{"compound": "Ti3O5", "space_group": "Cmcm", "method": "r²SCAN", "density [g/cm³]": 4.02, "energy above competing phases [meV/atom]": 5, "states at Fermi level [per eV per atom]": 0.33, "experiment": "Ti3O5 (high-temperature monoclinic (anosovite-like), C2/m): density = 4.11 g/cm³ (298 K, X-ray density, metastable at room temperature)"}
{"compound": "CaYSi₂", "space_group": "Pmma", "method": "r²SCAN", "density [g/cm³]": 3.42, "energy above competing phases [meV/atom]": 34, "cohesive energy [eV/atom]": 4.61, "states at Fermi level [per eV per atom]": 0.44}
{"compound": "Ca₈N₅", "space_group": "R3̄", "system": "spin polarisation off", "method": "r²SCAN", "density [g/cm³]": 2.59, "cohesive energy [eV/atom]": 4.02, "states at Fermi level [per eV per atom]": 0.186}
{"compound": "LaNi₂ZnAl₄", "space_group": "Immm", "method": "r²SCAN", "density [g/cm³]": 5.29, "energy above competing phases [meV/atom]": 34, "cohesive energy [eV/atom]": 4.21, "states at Fermi level [per eV per atom]": 0.36}
{"compound": "V₆O₁₁", "space_group": "P1̄", "method": "r2SCAN+U", "density [g/cm³]": 4.65, "energy above competing phases [meV/atom]": -1}
{"compound": "LuPt8", "space_group": "I4/mmm", "method": "r²SCAN", "density [g/cm³]": 20.15, "energy above competing phases [meV/atom]": 10, "cohesive energy [eV/atom]": 6.02, "states at Fermi level [per eV per atom]": 1.07}
{"compound": "ScCrGe₂", "space_group": "Pbam", "method": "r²SCAN", "density [g/cm³]": 6.02, "energy above competing phases [meV/atom]": -26, "cohesive energy [eV/atom]": 4.33, "states at Fermi level [per eV per atom]": 0.37}
{"compound": "CaCu2Al5", "space_group": "Immm", "method": "r²SCAN", "density [g/cm³]": 3.67, "energy above competing phases [meV/atom]": -21, "cohesive energy [eV/atom]": 3.81, "states at Fermi level [per eV per atom]": 0.25}
{"compound": "TiW₈", "space_group": "R3̄", "method": "r²SCAN", "density [g/cm³]": 17.68, "energy above competing phases [meV/atom]": -2, "cohesive energy [eV/atom]": 7.66, "states at Fermi level [per eV per atom]": 0.40}
{"compound": "PbTi₂O₆", "space_group": "Pbcn", "method": "r²SCAN", "density [g/cm³]": 6.54, "energy above competing phases [meV/atom]": 13, "cohesive energy [eV/atom]": 5.77}
{"compound": "Sr₂Y₂O₅", "space_group": "C2/m", "method": "r²SCAN", "density [g/cm³]": 4.98, "energy above competing phases [meV/atom]": 55, "cohesive energy [eV/atom]": 6.31}
{"compound": "MgCd2Se3", "space_group": "Cc", "method": "r2SCAN+rVV10", "density [g/cm³]": 4.88, "energy above competing phases [meV/atom]": 9, "cohesive energy [eV/atom]": 3.06}
{"compound": "LaPd₂Ga", "space_group": "Pnma", "method": "r²SCAN", "density [g/cm³]": 8.81, "energy above competing phases [meV/atom]": -23, "cohesive energy [eV/atom]": 4.64, "states at Fermi level [per eV per atom]": 0.46}
{"compound": "Zr₃₅Ti₃₆FeAl₃₆", "space_group": "R3̄m", "system": "spin polarisation off", "method": "r²SCAN", "density [g/cm³]": 4.97, "cohesive energy [eV/atom]": 4.99, "states at Fermi level [per eV per atom]": 0.911}
{"compound": "Rb2SnSi3O9", "space_group": "P63/m", "method": "r2SCAN+rVV10", "density [g/cm³]": 4.07, "energy above competing phases [meV/atom]": -56, "cohesive energy [eV/atom]": 5.75}
{"compound": "Co6AlGe", "space_group": "P4/mmm", "method": "GGA-PBEsol", "density [g/cm³]": 8.55, "energy above competing phases [meV/atom]": 76, "states at Fermi level [per eV per atom]": 1.19}
{"compound": "MgHf4N5", "space_group": "C2/m", "method": "r²SCAN", "density [g/cm³]": 11.81, "energy above competing phases [meV/atom]": 33, "cohesive energy [eV/atom]": 6.92, "states at Fermi level [per eV per atom]": 0.22}
{"compound": "Lu₂ZrO₅", "space_group": "C2/c", "method": "r²SCAN", "density [g/cm³]": 7.90, "energy above competing phases [meV/atom]": 66, "cohesive energy [eV/atom]": 7.33}
{"compound": "rhombohedral arsenic tritelluride", "method": "optB86b-vdW", "density [g/cm³]": 6.29, "energy above competing phases [meV/atom]": -5, "experiment": "As2Te3 (monoclinic, C2/m): density = 6.25 g/cm³"}
{"compound": "LiPt₂Sn₄", "space_group": "R3̄m", "system": "spin polarisation off", "method": "r2SCAN+rVV10", "density [g/cm³]": 10.21, "cohesive energy [eV/atom]": 4.36, "states at Fermi level [per eV per atom]": 0.358}
{"compound": "ordered Ge₀.₈₇₅Si₀.₁₂₅", "space_group": "P4̄3m", "method": "r2SCAN+rVV10", "density [g/cm³]": 5.01, "energy above competing phases [meV/atom]": 4, "cohesive energy [eV/atom]": 4.15}
{"compound": "CeNiZn", "space_group": "P-62m", "method": "r²SCAN", "density [g/cm³]": 8.12, "energy above competing phases [meV/atom]": 29, "cohesive energy [eV/atom]": 3.73, "states at Fermi level [per eV per atom]": 1.06}
{"compound": "Na2Pt3Sb", "space_group": "R-3m", "method": "r²SCAN", "density [g/cm³]": 11.05, "energy above competing phases [meV/atom]": -1, "cohesive energy [eV/atom]": 4.13, "states at Fermi level [per eV per atom]": 0.32}
{"compound": "Ba₅Nb₅O₁₇", "space_group": "Immm", "method": "r²SCAN", "density [g/cm³]": 6.02, "energy above competing phases [meV/atom]": 9, "cohesive energy [eV/atom]": 6.52, "states at Fermi level [per eV per atom]": 0.10}